Simulation summary

- RhPd2Pt (P4/mmm): DFT (r2SCAN) reflectance (λ = 450 nm) 69 %, reflectance (λ = 550 nm) 74 %, reflectance (λ = 633 nm) 75 %, reflectance (λ = 650 nm) 75 %
- Sc3Ru3Sn2Si (P-62m): DFT (r2SCAN) reflectance (λ = 450 nm) 50 %, reflectance (λ = 550 nm) 46 %, reflectance (λ = 633 nm) 53 %, reflectance (λ = 650 nm) 55 %
- Ba2CaAu2 (P4/mbm): DFT (r2SCAN) reflectance (λ = 450 nm) 56 %, reflectance (λ = 550 nm) 64 %, reflectance (λ = 633 nm) 63 %, reflectance (λ = 650 nm) 64 %
- FeCo2Pt (I4/mmm): DFT (r2SCAN) reflectance (λ = 450 nm) 61 %, reflectance (λ = 550 nm) 64 %, reflectance (λ = 633 nm) 66 %, reflectance (λ = 650 nm) 66 %
- CaAgGa (Pnma): DFT (r2SCAN) reflectance (λ = 450 nm) 65 %, reflectance (λ = 550 nm) 64 %, reflectance (λ = 633 nm) 58 %, reflectance (λ = 650 nm) 58 %
- Y3ScPd2 (Immm): DFT (r2SCAN) reflectance (λ = 450 nm) 41 %, reflectance (λ = 550 nm) 47 %, reflectance (λ = 633 nm) 58 %, reflectance (λ = 650 nm) 58 %
- PdAg2Al6 (Immm): DFT (r2SCAN) reflectance (λ = 450 nm) 51 %, reflectance (λ = 550 nm) 31 %, reflectance (λ = 633 nm) 66 %, reflectance (λ = 650 nm) 72 %
- Ca4MgPd3 (I4/mcm): DFT (r2SCAN) reflectance (λ = 450 nm) 46 %, reflectance (λ = 550 nm) 57 %, reflectance (λ = 633 nm) 64 %, reflectance (λ = 650 nm) 65 %
- Ca3RhAl3Si2 (P-62m): DFT (r2SCAN) reflectance (λ = 450 nm) 43 %, reflectance (λ = 550 nm) 50 %, reflectance (λ = 633 nm) 47 %, reflectance (λ = 650 nm) 46 %
- YPd15In4 (P4/mmm): DFT (r2SCAN) reflectance (λ = 450 nm) 56 %, reflectance (λ = 550 nm) 64 %, reflectance (λ = 633 nm) 64 %, reflectance (λ = 650 nm) 63 %
- Zr2ZnSi (P21/m): DFT (r2SCAN) reflectance (λ = 450 nm) 43 %, reflectance (λ = 550 nm) 43 %, reflectance (λ = 633 nm) 45 %, reflectance (λ = 650 nm) 46 %
- Sr2InAl (Amm2): DFT (r2SCAN) reflectance (λ = 450 nm) 52 %, reflectance (λ = 550 nm) 49 %, reflectance (λ = 633 nm) 50 %, reflectance (λ = 650 nm) 53 %
- LaPtAu11 (C2/m): DFT (r2SCAN) reflectance (λ = 450 nm) 52 %, reflectance (λ = 550 nm) 57 %, reflectance (λ = 633 nm) 61 %, reflectance (λ = 650 nm) 62 %
- RhPd4Pt5 (P4/mmm): DFT (r2SCAN) reflectance (λ = 450 nm) 70 %, reflectance (λ = 550 nm) 75 %, reflectance (λ = 633 nm) 78 %, reflectance (λ = 650 nm) 78 %
- CaRh4Sn6 (I-42m): DFT (r2SCAN) reflectance (λ = 450 nm) 53 %, reflectance (λ = 550 nm) 52 %, reflectance (λ = 633 nm) 49 %, reflectance (λ = 650 nm) 49 %
- Ba2Ag3Zn4Sn (P-4m2): DFT (r2SCAN) reflectance (λ = 450 nm) 62 %, reflectance (λ = 550 nm) 68 %, reflectance (λ = 633 nm) 68 %, reflectance (λ = 650 nm) 68 %
- BaAg3 (Pnma): DFT (r2SCAN) reflectance (λ = 450 nm) 56 %, reflectance (λ = 550 nm) 59 %, reflectance (λ = 633 nm) 61 %, reflectance (λ = 650 nm) 60 %
- MgZrIn2 (I4/mmm): DFT (r2SCAN) reflectance (λ = 450 nm) 50 %, reflectance (λ = 550 nm) 52 %, reflectance (λ = 633 nm) 54 %, reflectance (λ = 650 nm) 54 %
- NaCl-type PrBi: r²SCAN+rVV10 reflectance (λ = 450 nm) 41 %, reflectance (λ = 550 nm) 40 %, reflectance (λ = 633 nm) 40 %, reflectance (λ = 650 nm) 40 %
- SmPtGe (Pnma): DFT (r2SCAN) reflectance (λ = 450 nm) 40 %, reflectance (λ = 550 nm) 42 %, reflectance (λ = 633 nm) 48 %, reflectance (λ = 650 nm) 48 %
- Zr3Ti2Zn3 (Immm): DFT (r2SCAN) reflectance (λ = 450 nm) 54 %, reflectance (λ = 550 nm) 52 %, reflectance (λ = 633 nm) 53 %, reflectance (λ = 650 nm) 53 %
- TiGeSe (P4/nmm): DFT (r2SCAN) reflectance (λ = 450 nm) 51 %, reflectance (λ = 550 nm) 50 %, reflectance (λ = 633 nm) 51 %, reflectance (λ = 650 nm) 50 %
- NbZnGaAl (I-4m2): DFT (r2SCAN) reflectance (λ = 450 nm) 45 %, reflectance (λ = 550 nm) 44 %, reflectance (λ = 633 nm) 46 %, reflectance (λ = 650 nm) 46 %
- HfRh4Zn3 (P4/mmm): DFT (r2SCAN) reflectance (λ = 450 nm) 51 %, reflectance (λ = 550 nm) 53 %, reflectance (λ = 633 nm) 49 %, reflectance (λ = 650 nm) 49 %